- (1 0 1)-oriented Al1 N1 Ni1 Sc1 surface (P4/nmm, no. 129), 9.4 Å thick film: r2SCAN mean distance to the nearest neighbour 2.057 Å, distance between the film's outermost nuclei 8.221 Å, shortest distance between two atoms 1.842 Å
- YCrO3 (Pnma), (001) surface, 10.4 Å film: r2SCAN (remark: not the ground state) mean distance to the nearest neighbour 2.012 Å, distance between the film's outermost nuclei 9.537 Å, shortest distance between two atoms 1.897 Å
- (0 0 1)-oriented Au1 Pd8 Sn2 surface (Immm, no. 71), 12.0 Å thick film: r2SCAN mean distance to the nearest neighbour 2.687 Å, distance between the film's outermost nuclei 10.33 Å, shortest distance between two atoms 2.620 Å
- (1 0 0)-oriented Al1 C1 Co2 Y1 surface (Cmcm, no. 63), 7.6 Å thick film: r2SCAN mean distance to the nearest neighbour 2.018 Å, distance between the film's outermost nuclei 5.959 Å, shortest distance between two atoms 1.699 Å
- kullerudite (NiSe2), (0 0 1) surface, 3.6 Å thick film: r2SCAN mean distance to the nearest neighbour 2.204 Å, distance between the film's outermost nuclei 1.749 Å, shortest distance between two atoms 2.204 Å
- (0 0 1)-oriented Bi1 Fe1 Sc4 surface (C2/c, no. 15), 10.3 Å thick film: r2SCAN mean distance to the nearest neighbour 2.585 Å, distance between the film's outermost nuclei 9.463 Å, shortest distance between two atoms 2.369 Å
- I3 Np1 (Cmcm, no. 63), 2D slab, 2-layer: rVV10 mean distance to the nearest neighbour 3.218 Å, height between the outermost atoms 12.01 Å, mean spacing of the layers 7.054 Å
- (1 0 0)-oriented Cu1 Mo1 Ti1 surface (P4/nmm, no. 129), 4.7 Å thick film: r2SCAN mean distance to the nearest neighbour 2.480 Å, distance between the film's outermost nuclei 3.118 Å, shortest distance between two atoms 2.300 Å
- (11-20)-oriented Na1 Rh1 S2 surface (P-3m1, no. 164), 9.0 Å thick film: r2SCAN mean distance to the nearest neighbour 2.429 Å, distance between the film's outermost nuclei 7.397 Å, shortest distance between two atoms 2.248 Å
- TiPdIn (P63/mmc), (10-10) surface, 12.0 Å film: r2SCAN mean distance to the nearest neighbour 2.667 Å, distance between the film's outermost nuclei 10.99 Å, shortest distance between two atoms 2.589 Å
- TiW3 (R-3m), (0001) surface, 5.5 Å film: r2SCAN mean distance to the nearest neighbour 2.564 Å, distance between the film's outermost nuclei 4.430 Å, shortest distance between two atoms 2.508 Å
- (1 1 0)-oriented Ag5 La4 Sr1 surface (P4/mmm, no. 123), 10.7 Å thick film: r2SCAN mean distance to the nearest neighbour 3.133 Å, distance between the film's outermost nuclei 8.461 Å, shortest distance between two atoms 3.086 Å